Calculated properties

Task: estimate the HSE06 on r2SCAN+rVV10 geometries result for a freestanding (101)-oriented HfO$_{2}$ thin film 8 cation layers thick, cut from the ferroelectric orthorhombic Pca2_1 phase (polar axis c, in-plane lattice relaxed, with areas as cut, with 1 × (OH⁻ added on the positive face and H⁺ added on the negative face) per 36 Å² cell) (remark: not checked against measurements; sensitive to the arrangement of H; the k-mesh can miss a band edge).
Answer: ionization potential of the positively poled surface 6.97 eV, ionisation energy I of the surface with negative bound charge 6.89 eV, electron affinity χ of the positively poled surface 1.48 eV, electron affinity (negative polarization face) 1.39 eV and calculated electronic band gap (counting any surface states) 5.5 eV

Q: What does one-shot HSE06 on r2SCAN+rVV10 orbitals and geometries give for a free-standing rock-salt (Fm-3m) ZnO(110) slab with 9 cation layers (clean surface) (remark: not checked against measurements; the k-mesh can miss a band edge)?
A: The ionisation potential averaged over the two faces is 6.24 eV, the electron affinity referenced to the mean vacuum level of the two surfaces is 4.50 eV and the calculated electronic band gap (counting any surface states) is 1.7 eV.

Q: What does one-shot HSE06 on r2SCAN+rVV10 orbitals and geometries give for an unsupported ultrathin film of rutile-phase TiO$_{2}$ (P42/mnm) consisting of 6 cation planes parallel to (101) (2×1 periodicity, peroxide formed by adding 2 O to each face per 50 Å² cell) (remark: this method missed its lab check; the k-mesh can miss a band edge)?
A: The IE from the bulk valence band edge (two-face mean) is 8.06 eV.

Task: estimate the one-shot HSE06 on r2SCAN+rVV10 orbitals and geometries result for a free-standing (111) film of 3 cation layers cut from polar orthorhombic (Pca21) Hf0.5Zr0.5O2 (polar axis c, Hf and Zr in alternate planes, with 4 H2O taken up on each face per 45 Å² cell) (remark: not checked against measurements; some molecules are loosely bound and turn easily; sensitive to the arrangement of H; the k-mesh can miss a band edge).
Answer: ionization potential of the positively poled surface 6.05 eV, ionisation energy I of the surface with negative bound charge 8.42 eV, electron affinity χ of the positively poled surface 0.76 eV, electron affinity (negative polarization face) 3.13 eV and calculated electronic band gap (counting any surface states) 5.3 eV

Q: What does one-shot HSE06 on r2SCAN+rVV10 orbitals and geometries give for a freestanding (011)-oriented ZrO$_{2}$ thin film 6 cation layers thick, cut from the ferroelectric orthorhombic Pca2_1 phase (P along [001], double-sided H$_{2}$O adsorption (3 per face) with 1 H⁺ removed at P+ and re-adsorbed at P−, all per 38 Å² cell) (remark: not checked against measurements; sensitive to the arrangement of H; the k-mesh can miss a band edge)?
A: The ionization potential of the positively poled surface is 7.24 eV, the ionisation energy I of the surface with negative bound charge is 6.95 eV, the electron affinity χ of the positively poled surface is 1.50 eV, the electron affinity (negative polarization face) is 1.21 eV and the calculated electronic band gap (counting any surface states) is 5.7 eV.

Q: What does one-shot HSE06 on r2SCAN+rVV10 orbitals and geometries give for a free-standing (-111) film of 6 cation layers cut from monoclinic (P21/c) HfO2 (bare, doped with 1 La for Hf and 1 interstitial H per 44 Å² cell, dopants in the middle layers) (remark: not checked against measurements; the k-mesh can miss a band edge)?
A: The ionisation energy on the higher-vacuum-level side is 7.57 eV, the surface ionization potential on the side where the vacuum level lies lower is 6.94 eV, the electron affinity E$_{ea}$ of the termination with the higher vacuum energy is 2.75 eV, the electron affinity relative to the lower of the film's two vacuum levels is 2.12 eV and the calculated electronic band gap (counting any surface states) is 4.8 eV.

Q: What does r2SCAN+rVV10 give for a free-standing (0001) film of 3 cation layers cut from wurtzite (P63mc) GaN (bare, faces named by its polarization as cut) (remark: not checked against measurements; the film left that phase as it relaxed, and what it became depends on the search; the k-mesh can miss a band edge)?
A: The ionization potential of the positively poled surface is 5.60 eV, the ionisation energy I of the surface with negative bound charge is 5.59 eV, the electron affinity χ of the positively poled surface is 2.78 eV, the electron affinity (negative polarization face) is 2.78 eV and the calculated electronic band gap (counting any surface states) is 2.8 eV.

Task: estimate the one-shot HSE06 on r2SCAN+rVV10 orbitals and geometries result for the 7-cation-layer free-standing (0001) slab of hexagonal wurtzite AlN (P63mc) (2×2 supercell, 3 OH⁻ adsorbed on the positive surface and as many H⁺ on the negative surface per 33 Å² cell) (remark: not checked against measurements; sensitive to the arrangement of H; the k-mesh can miss a band edge).
Answer: ionization potential of the positively poled surface 6.02 eV, ionisation energy I of the surface with negative bound charge 4.14 eV, electron affinity χ of the positively poled surface 2.70 eV, electron affinity (negative polarization face) 0.82 eV and calculated electronic band gap (counting any surface states) 3.3 eV

Q: What does one-shot HSE06 on r2SCAN+rVV10 orbitals and geometries give for a free-standing (101) slab of tetragonal (P42/nmc) HfO$_{2}$ with 6 cation layers (indexed on a 3.6 × 3.6 × 5.2 Å cell, bare, doped with 1 Si for Hf per 45 Å² cell, dopants in the middle layers) (remark: not checked against measurements; the k-mesh can miss a band edge)?
A: The ionisation energy on the higher-vacuum-level side is 7.81 eV, the surface ionization potential on the side where the vacuum level lies lower is 7.70 eV, the electron affinity E$_{ea}$ of the termination with the higher vacuum energy is 2.23 eV, the electron affinity relative to the lower of the film's two vacuum levels is 2.12 eV and the calculated electronic band gap (counting any surface states) is 5.6 eV.

Task: estimate the one-shot HSE06 on r2SCAN+rVV10 orbitals and geometries result for an unsupported ultrathin film of rutile-phase GeO$_{2}$ (P42/mnm) consisting of 4 cation planes parallel to (110) ((2×1) surface cell, 2 × (O → NH) substitution per face per 36 Å²) (remark: not checked against measurements; sensitive to the arrangement of H; the k-mesh can miss a band edge).
Answer: ionisation potential averaged over the two faces 6.66 eV, electron affinity referenced to the mean vacuum level of the two surfaces 3.33 eV and calculated electronic band gap (counting any surface states) 3.3 eV